First-principles data

| crystal | symmetry | system | functional | result | lab value |
|---|---|---|---|---|---|
| potassium selenide (K2Se5) | C2/m | gap: HSE06, wavelength: 589, thickness: 100 | r2SCAN with independent particles and HSE06's gap | spread in the absorption edge across light polarizations 0.58 eV; α at λ = 589 nm 22.24 per μm; theoretical maximum solar cell efficiency for a film 100 nm thick 17.9 %; independent-particle electronic dielectric constant 9.49 | - |
| sodium gallium arsenide (NaGaAs4) | Pnma | gap: G0W0, wavelength: 589, thickness: 30 | r2SCAN+rVV10 with independent particles and G0W0's gap | spread in the absorption edge across light polarizations 0.53 eV; α at λ = 589 nm 5.65 per μm; theoretical maximum solar cell efficiency for a film 30 nm thick 8.4 %; independent-particle electronic dielectric constant 10.57 | - |
| Ba2PrAsS2 | I4/mmm | - | r2SCAN+rVV10 with independent particles and HSE06's gap | spread in the absorption edge across light polarizations 1.15 eV; independent-particle electronic dielectric constant 9.12; theoretical maximum solar cell efficiency for a film 500 nm thick 14.4 %; α at λ = 589 nm 12.55 per μm | - |
| ZnAl3As3S | Pmn21 | gap: own, wavelength: 589, thickness: 500 | r2SCAN with independent particles and HSEsol's gap | spread in the absorption edge across light polarizations 0.16 eV; α at λ = 589 nm 0.00 per μm; theoretical maximum solar cell efficiency for a film 500 nm thick 8.3 %; independent-particle electronic dielectric constant 7.63 | - |
| K5TeSe2 | I4/m | - | r2SCAN with independent particles and HSE06's gap | spread in the absorption edge across light polarizations 1.45 eV; independent-particle electronic dielectric constant 4.74; theoretical maximum solar cell efficiency for a film 500 nm thick 11.6 % | - |
| CaNb2O6 | P-3 | gap: HSE06, wavelength: 589, thickness: 500 | r2SCAN with independent particles and HSE06's gap | spread in the absorption edge across light polarizations 0.02 eV; α at λ = 589 nm 0.00 per μm; theoretical maximum solar cell efficiency for a film 500 nm thick 0.0 %; independent-particle electronic dielectric constant 4.19; V-number 31.2 | - |
| CuBe4N3 | R-3m | gap: HSE06, wavelength: 589, thickness: 500 | r2SCAN+rVV10 with independent particles and HSE06's gap | spread in the absorption edge across light polarizations 0.53 eV; α at λ = 589 nm 0.00 per μm; theoretical maximum solar cell efficiency for a film 500 nm thick 15.5 %; independent-particle electronic dielectric constant 6.39 | - |
| MgZnGe3Te5 | R3m | - | r2SCAN with independent particles and HSE06's gap | spread in the absorption edge across light polarizations 0.09 eV; independent-particle electronic dielectric constant 17.30; theoretical maximum solar cell efficiency for a film 30 nm thick 24.7 %; α at λ = 589 nm 57.04 per μm | - |
| GeTe | P63mc | gap: HSE06, wavelength: 589, thickness: 500 | r2SCAN with independent particles and HSE06's gap | spread in the absorption edge across light polarizations 0.68 eV; α at λ = 589 nm 1.55 per μm; theoretical maximum solar cell efficiency for a film 500 nm thick 12.4 %; independent-particle electronic dielectric constant 8.29 | GeTe (R3m): electronic permittivity = 36 (295 K) |
| CaLa2ZnTi2O9 | P21/c | gap: HSE06, wavelength: 589, thickness: 500 | r2SCAN with independent particles and HSE06's gap | spread in the absorption edge across light polarizations 0.03 eV; α at λ = 589 nm 0.00 per μm; theoretical maximum solar cell efficiency for a film 500 nm thick 0.0 %; independent-particle electronic dielectric constant 4.65; V-number 28.7 | - |
| lithium barium niobium oxide (Li2BaNb4O8) | P21/m | - | r2SCAN+rVV10 with independent particles and HSE06's gap | spread in the absorption edge across light polarizations 0.28 eV; independent-particle electronic dielectric constant 7.70; theoretical maximum solar cell efficiency for a film 500 nm thick 24.2 %; α at λ = 589 nm 5.02 per μm | - |
| niobium vanadium oxide (Nb2V4O9) | P-3c1 | - | r2SCAN+U with independent particles and r2SCAN+U's gap | spread in the absorption edge across light polarizations 0.09 eV; independent-particle electronic dielectric constant 11.77; α at λ = 589 nm 54.24 per μm; theoretical maximum solar cell efficiency for a film 30 nm thick 17.8 % | - |
| CaSi2Se2 | P-3m1 | - | r2SCAN with independent particles and HSE06's gap | spread in the absorption edge across light polarizations 1.24 eV; independent-particle electronic dielectric constant 7.26; theoretical maximum solar cell efficiency for a film 500 nm thick 26.8 %; α at λ = 589 nm 3.43 per μm | - |
| HgZn3Si4As8 | P-4 | gap: own, wavelength: 589, thickness: 500 | r2SCAN with independent particles and r2SCANh's gap | spread in the absorption edge across light polarizations 0.11 eV; α at λ = 589 nm 2.31 per μm; theoretical maximum solar cell efficiency for a film 500 nm thick 22.4 %; independent-particle electronic dielectric constant 10.78 | - |
| Li2CuIn2AlTe6 | I-42d | gap: HSE06, wavelength: 248, thickness: 500 | r2SCAN with independent particles and HSE06's gap | spread in the absorption edge across light polarizations 0.08 eV; α at λ = 248 nm 85.37 per μm; theoretical maximum solar cell efficiency for a film 500 nm thick 20.1 %; independent-particle electronic dielectric constant 7.08 | - |
| dysprosium sulfide (Dy2S3) | Pnma | gap: G0W0, wavelength: 589, thickness: 500 | r2SCAN with independent particles and G0W0's gap | spread in the absorption edge across light polarizations 0.49 eV; α at λ = 589 nm 0.00 per μm; theoretical maximum solar cell efficiency for a film 500 nm thick 8.3 %; independent-particle electronic dielectric constant 6.60 | Dy2S3 (γ, Th3P4-defect structure, I-43d): electronic permittivity = 7.8 |
| lithium niobium tungsten oxide (Li5Nb5WO18) | P1 | gap: HSE06, wavelength: 546, thickness: 500 | r2SCAN with independent particles and HSE06's gap | spread in the absorption edge across light polarizations 0.04 eV; α at λ = 546 nm 0.00 per μm; theoretical maximum solar cell efficiency for a film 500 nm thick 0.0 %; independent-particle electronic dielectric constant 4.21; V-number 31.4 | - |
| TaW2TcS8 | Cmcm | - | r2SCAN with independent particles and HSE06's gap | spread in the absorption edge across light polarizations 0.65 eV; independent-particle electronic dielectric constant 11.53; theoretical maximum solar cell efficiency for a film 500 nm thick 11.4 %; α at λ = 589 nm 2.60 per μm | - |
| InGaSe2 | P63mc | - | r2SCAN with independent particles and HSE06's gap | spread in the absorption edge across light polarizations 1.05 eV; independent-particle electronic dielectric constant 7.59; theoretical maximum solar cell efficiency for a film 500 nm thick 26.0 %; α at λ = 589 nm 1.98 per μm | - |
| Zn5Te4Se | P3m1 | - | r2SCAN with independent particles and HSE06's gap | spread in the absorption edge across light polarizations 0.80 eV; independent-particle electronic dielectric constant 7.09; theoretical maximum solar cell efficiency for a film 500 nm thick 17.1 %; α at λ = 589 nm 1.14 per μm | - |
| WSe2 | P-6m2 | - | r2SCAN with independent particles and HSE06's gap | spread in the absorption edge across light polarizations 0.48 eV; independent-particle electronic dielectric constant 11.01; theoretical maximum solar cell efficiency for a film 500 nm thick 12.6 %; α at λ = 589 nm 0.00 per μm | - |
| Li2Ca7Mg12P12S2 | P3m1 | gap: G0W0, wavelength: 589, thickness: 500 | r2SCAN with independent particles and G0W0's gap | spread in the absorption edge across light polarizations 0.06 eV; α at λ = 589 nm 0.00 per μm; theoretical maximum solar cell efficiency for a film 500 nm thick 0.4 %; independent-particle electronic dielectric constant 5.98 | - |
| barium copper oxide (Ba2CuO3) | C2/m | - | r2SCAN+U with independent particles and r2SCAN+U's gap | spread in the absorption edge across light polarizations 1.66 eV; independent-particle electronic dielectric constant 10.19; α at λ = 589 nm 5.20 per μm | - |
| CuSbTeSe | Pnma | - | r2SCAN with independent particles and HSE06's gap | spread in the absorption edge across light polarizations 0.13 eV; independent-particle electronic dielectric constant 13.80; theoretical maximum solar cell efficiency for a film 30 nm thick 16.0 %; α at λ = 589 nm 34.85 per μm | - |
| lanthanum titanium vanadium oxide (La2TiVO6) | P21/c | - | r2SCAN+U with independent particles and r2SCAN+U's gap | spread in the absorption edge across light polarizations 0.12 eV; independent-particle electronic dielectric constant 7.40; α at λ = 589 nm 0.30 per μm; theoretical maximum solar cell efficiency for a film 30 nm thick 11.7 % | - |
| sodium lutetium oxide (NaLuO2) | R-3m | gap: HSE06, wavelength: 589, thickness: 500 | r2SCAN with independent particles and HSE06's gap | spread in the absorption edge across light polarizations 0.12 eV; α at λ = 589 nm 0.00 per μm; theoretical maximum solar cell efficiency for a film 500 nm thick 0.0 %; independent-particle electronic dielectric constant 3.34; V-number 43.7 | - |
| Sr2AuO3 | C2/m | - | r2SCAN with independent particles and HSE06's gap | spread in the absorption edge across light polarizations 1.00 eV; independent-particle electronic dielectric constant 5.68; theoretical maximum solar cell efficiency for a film 500 nm thick 13.6 %; α at λ = 589 nm 0.00 per μm | - |
| gallium aluminum telluride (GaAlTe3) | Cmc21 | gap: HSE06, wavelength: 589, thickness: 500 | r2SCAN with independent particles and HSE06's gap | spread in the absorption edge across light polarizations 0.74 eV; α at λ = 589 nm 1.85 per μm; theoretical maximum solar cell efficiency for a film 500 nm thick 10.7 %; independent-particle electronic dielectric constant 8.27 | - |